DFT results

(0 1 0) GaInN2 surface [Cm], film 5.0 angstroms in thickness | r²SCAN+D3(BJ)-ATM | CBM depth below vacuum: 4.59 eV
(11-20) Al2PSb surface [R3m], film 8.2 angstroms in thickness | WC | CBM depth below vacuum: 4.16 eV
(0 1 0) Ge3SSeTe surface [Cm], film 6.0 angstroms in thickness | DFT-PBE | CBM depth below vacuum: 4.35 eV
(11-20) AlGaNP surface [P3m1], film 8.7 angstroms in thickness | DFT (LDA) | CBM depth below vacuum: 4.42 eV
(1 0 0) GaLiSSe surface [Pmn21], film 7.8 angstroms in thickness | HSE06@PBE | CBM depth below vacuum: 3.48 eV
(11-20) PdNa2C2 surface [P-3m1], film 4.5 angstroms in thickness | HSE06@PBE | CBM depth below vacuum: 1.85 eV
BaLa2HfO6, (001) film, about 9 Å thick (on the ordered crystal's own axes), with Bi for the outermost La | DFT-PBEsol | CBM depth below vacuum: 2.46 eV
(1 0 0) AlGaP2 surface [P-4m2], film 17.5 angstroms in thickness | DFT-PBE | CBM depth below vacuum: 4.35 eV
(11-20) Zn2STe surface [R3m], film 6.1 angstroms in thickness | DFT-PBEsol | CBM depth below vacuum: 3.79 eV
Zr2SnHfO8, sheet | optB88-vdW | CBM depth below vacuum: 5.71 eV
BaCa2As2 [Cmc21], (100) surface, 9.3 Å film | WC | CBM depth below vacuum: 1.97 eV
In2SeS, sheet | DFT-PBEsol (remark: doubtful) | CBM depth below vacuum: 4.54 eV
(0 1 0) InAl5As6 surface [Cm], film 6.1 angstroms in thickness | revPBE | CBM depth below vacuum: 4.81 eV
diamond cubic Si [Fd-3m], (110) surface, 3.8 Å film, hydrogen-capped | DFT (LDA) | CBM depth below vacuum: 3.19 eV
chalcopyrite CuInSe2 [I-42d], (110) surface, 6.1 Å film | DFT-PBEsol | CBM depth below vacuum: 4.55 eV [lab value: CuInSe2 (I-42d): electron affinity = 4.58 eV]
(1 0 0) Sc3Y2N5 surface [C2/m], film 19.0 angstroms in thickness | DFT-PBEsol | CBM depth below vacuum: 2.79 eV
(0 0 1) barium carbonate surface [Pnma], film 8.9 angstroms in thickness | HSE06@PBE | CBM depth below vacuum: 0.56 eV
(1 0 0) CdBa2As2 surface [Cmc21], film 6.8 angstroms in thickness | HSE06@PBE | CBM depth below vacuum: 2.57 eV
(0 1 0) GaAl2Li3O6 surface [C2/m], film 12.8 angstroms in thickness | HSE06@PBE | CBM depth below vacuum: 2.12 eV
(11-20) rhombohedral AlBiO3 surface [R3c], film 10.8 angstroms in thickness | PBE+D3(BJ) | CBM depth below vacuum: 3.36 eV
Si2CGe [P63mc], (11-20) surface, 8.6 Å film | DFT-PBEsol | CBM depth below vacuum: 4.34 eV
In5P3Sb2 [R3m], (11-20) surface, 6.5 Å film | r²SCAN+D4 | CBM depth below vacuum: 4.42 eV
(11-20) Al4P2AsSb surface [R3m], film 6.0 angstroms in thickness | PBE+D3(BJ) | CBM depth below vacuum: 5.13 eV
(11-20) Al2InSb3 surface [P3m1], film 4.5 angstroms in thickness | DFT-PBE | CBM depth below vacuum: 3.70 eV
(1 1 0) zinc blende SiGe surface, H-terminated 9.9 Å slab | DFT (LDA) | CBM depth below vacuum: 3.42 eV
SnSO4, sheet | SCAN | CBM depth below vacuum: 3.57 eV
(1 1 0) chalcopyrite copper gallium sulfide surface, film 7.5 angstroms in thickness | DFT-PBE | CBM depth below vacuum: 3.86 eV
MoSSe [P-3m1], sheet, 4 layers | r²SCAN+rVV10 | CBM depth below vacuum: 4.73 eV
WTe2, sheet | hybrid DFT (HSE06) | CBM depth below vacuum: 3.30 eV
(0 0 1) α-cristobalite-like carbon dioxide surface [P41212], film 5.6 angstroms in thickness | DFT (r2SCAN) | CBM depth below vacuum: 3.49 eV
(0001) alpha-quartz germanium dioxide surface [P3221], film 9.5 angstroms in thickness | DFT-PBE | CBM depth below vacuum: 4.60 eV
BiSb3Te6, sheet | hybrid DFT (HSE06) (remark: doubtful: the run may have ended in a false, metastable or unconverged electronic or spin state) | CBM depth below vacuum: 4.16 eV